Simulation summary

DD-r²SCAN gives Zr on Si's site next to interstitial H in α-quartz SiO2 [P3221] (in its lowest form at each charge) (remark: not checked against measurements) a relaxation volume for q = +1, EF at the VBM of 18.1 Å^3, a relaxation volume in charge state +1 with the Fermi level at the conduction band minimum of 38.8 Å^3, a dE_f/dε_∥ ((001) biaxial strain, tension positive, charge state +1, EF = E_VBM) of -73 meV/%, a strain sensitivity of the defect formation energy under [100] uniaxial tensile stress, signed minimum over orientations (q = +1, Fermi level at VBM) of -79 meV/% and a max. dE_f/dε over orientations (uniaxial stress ∥ [100], tensile ε > 0, q = +1, EF = E_VBM) of 31 meV/%. r²SCAN predicts that Ti on Si's site next to a vacancy of C in 4H-SiC [P63mc] (in its lowest form at each charge) (remark: not checked against measurements) has a relaxation volume for q = +1, EF at the VBM of 1.2 Å^3, a relaxation volume in charge state +1 with the Fermi level at the conduction band minimum of 1.5 Å^3, a dE_f/dε_∥ ((001) biaxial strain, tension positive, charge state +1, EF = E_VBM) of -62 meV/%, a strain sensitivity of the defect formation energy under [100] uniaxial tensile stress, signed minimum over orientations (q = +1, Fermi level at VBM) of -48 meV/% and a max. dE_f/dε over orientations (uniaxial stress ∥ [100], tensile ε > 0, q = +1, EF = E_VBM) of 21 meV/%. PBEsol gives a niobium-vacancy complex (Nb(Ag)–V(Ag)) in Ag [Fm3̄m] (in the lowest form on its migration path) (remark: a rival form or path lies close; this method missed its lab check) an Ω_rel of -4.1 Å^3. DD-r²SCAN predicts that Mg on Ga's site next to S on O's site in β-Ga2O3 [C2/m] (in its lowest form at each charge) (remark: the pair may not be bound; not checked against measurements) has a relaxation volume for q = -1, EF at the VBM of 13.7 Å^3, a relaxation volume in charge state -1 with the Fermi level at the conduction band minimum of 6.5 Å^3, a dE_f/dε_∥ ((001) biaxial strain, tension positive, charge state -1, EF = E_VBM) of -163 meV/% and a strain coefficient of the formation energy for uniaxial stress along [100], tension positive, charge state q = -1, EF = VBM of -12 meV/%. HSE06 gives the zinc-vacancy pair (Zn(Ga)–V(As)) in zincblende GaAs [F4̄3m] (in its lowest form at each charge) a relaxation volume for q = +2, EF at the VBM of 21.1 Å^3, a relaxation volume in charge state +2 with the Fermi level at the conduction band minimum of 58.6 Å^3, a dE_f/dε_∥ ((001) biaxial strain, tension positive, charge state +2, EF = E_VBM) of -109 meV/%, a strain sensitivity of the defect formation energy under [110] uniaxial tensile stress, signed minimum over orientations (q = +2, Fermi level at VBM) of -64 meV/% and a max. dE_f/dε over orientations (uniaxial stress ∥ [110], tensile ε > 0, q = +2, EF = E_VBM) of -43 meV/%. DD-r²SCAN predicts that the fluorine-niobium pair (F(O)–Nb(Zr)) in monoclinic ZrO₂ (in its lowest form at each charge) (remark: not checked against measurements) has a relaxation volume for q = +1, EF at the VBM of -2.3 Å^3 and a relaxation volume in charge state +1 with the Fermi level at the conduction band minimum of -2.0 Å^3. DD-r²SCAN gives the carbon-carbon pair (C(N)–C(Si)) in β-Si₃N₄ [P6₃/m] (in its lowest form at each charge) (remark: not checked against measurements) a relaxation volume for q = -1, EF at the VBM of -1.4 Å^3, a relaxation volume in charge state -1 with the Fermi level at the conduction band minimum of -3.7 Å^3, a dE_f/dε_∥ ((001) biaxial strain, tension positive, charge state -1, EF = E_VBM) of -81 meV/%, a strain sensitivity of the defect formation energy under [100] uniaxial tensile stress, signed minimum over orientations (q = -1, Fermi level at VBM) of -77 meV/% and a max. dE_f/dε over orientations (uniaxial stress ∥ [100], tensile ε > 0, q = -1, EF = E_VBM) of 46 meV/%. HSE06 predicts that the carbon-tantalum pair (C(O)–Ta(Hf)) in HfZrO₄ [Pc] (an ordered alloy, in its lowest form at each charge) (remark: not checked against measurements) has a relaxation volume for q = -3, EF at the VBM of 10.0 Å^3, a relaxation volume in charge state -3 with the Fermi level at the conduction band minimum of 4.8 Å^3, a dE_f/dε_∥ ((001) biaxial strain, tension positive, charge state -3, EF = E_VBM) of -120 meV/% and a strain coefficient of the formation energy for uniaxial stress along [100], tension positive, charge state q = -3, EF = VBM of 8 meV/%. HSE06 gives the gallium-gallium pair (Ga(Mg)–Ga(Mg)) in rocksalt MgO (in its lowest form at each charge) (remark: not checked against measurements) a defect relaxation volume for q = 0 of 12.5 Å^3, a biaxial strain coefficient of the defect formation energy ((001) plane, tensile positive), lowest value over all orientations, charge state 0 of -178 meV/%, a biaxial strain coefficient of the defect formation energy ((001) plane, tensile positive), highest value over all orientations, charge state 0 of -175 meV/%, a strain sensitivity of the defect formation energy under [110] uniaxial tensile stress, signed minimum over orientations (q = 0) of -103 meV/% and a rate of change of the formation energy with uniaxial-stress tensile strain along [110], q = 0, highest value over orientations of -64 meV/%. DD-r²SCAN gives the manganese-vacancy pair (Mn(Ga)–V(Ga)) in wurtzite GaN [P6₃mc] (in its lowest form at each charge) (remark: the spin is unsure; not checked against measurements) a defect relaxation volume for q = 0 of 3.2 Å^3, a biaxial strain coefficient of the formation energy, (001) plane, tensile strain positive, charge state q = 0 of -114 meV/%, a strain sensitivity of the defect formation energy under [100] uniaxial tensile stress, signed minimum over orientations (q = 0) of -50 meV/% and a rate of change of the formation energy with uniaxial-stress tensile strain along [100], q = 0, highest value over orientations of -33 meV/%. PBEsol predicts that the sulfur-vacancy pair (S(O)–V(O)) in θ-Al₂O₃ (in the lowest form on its migration path) (remark: not checked against measurements) has a defect relaxation volume for q = 0 of 7.4 Å^3. DD-r²SCAN gives La on Hf's site next to interstitial H in HfSiO4 [I41/amd] (in its lowest form at each charge) (remark: not checked against measurements) a relaxation volume for q = +2, EF at the VBM of 20.1 Å^3 and a relaxation volume in charge state +2 with the Fermi level at the conduction band minimum of 27.9 Å^3. DD-r²SCAN gives Y on La's site next to Y on La's site in hexagonal La2O3 [P-3m1] (in its lowest form at each charge) (remark: not checked against measurements) a relaxation volume for q = -1, EF at the VBM of -11.8 Å^3 and a relaxation volume in charge state -1 with the Fermi level at the conduction band minimum of -12.3 Å^3. DD-r²SCAN predicts that Se on Si's site next to Te on Si's site in diamond cubic Si [Fd-3m] (in its lowest form at each charge) has a relaxation volume for q = +1, EF at the VBM of 17.7 Å^3, a relaxation volume in charge state +1 with the Fermi level at the conduction band minimum of 14.9 Å^3, a dE_f/dε_∥ ((001) biaxial strain, tension positive, charge state +1, EF = E_VBM) of -138 meV/%, a strain sensitivity of the defect formation energy under [110] uniaxial tensile stress, signed minimum over orientations (q = +1, Fermi level at VBM) of -91 meV/% and a max. dE_f/dε over orientations (uniaxial stress ∥ [110], tensile ε > 0, q = +1, EF = E_VBM) of -38 meV/%. r²SCAN predicts that interstitial helium (Heᵢ) diffusion in Ta₂N [P3̄1m] (at the highest saddle for diffusion within the (001) plane, He next to 3 Ta and 1 N) (remark: rough, from a coarse k-mesh) has an Ω_rel of 4.5 Å^3. r²SCAN gives a substitutional vanadium impurity at the gallium site in zincblende GaP (in its lowest form at each charge) (remark: not checked against measurements) a relaxation volume for q = -1, EF at the VBM of 2.7 Å^3, a relaxation volume in charge state -1 with the Fermi level at the conduction band minimum of 5.8 Å^3, a dE_f/dε_∥ ((001) biaxial strain, tension positive, charge state -1, EF = E_VBM) of -17 meV/%, a strain sensitivity of the defect formation energy under [110] uniaxial tensile stress, signed minimum over orientations (q = -1, Fermi level at VBM) of -21 meV/% and a max. dE_f/dε over orientations (uniaxial stress ∥ [110], tensile ε > 0, q = -1, EF = E_VBM) of 4 meV/%.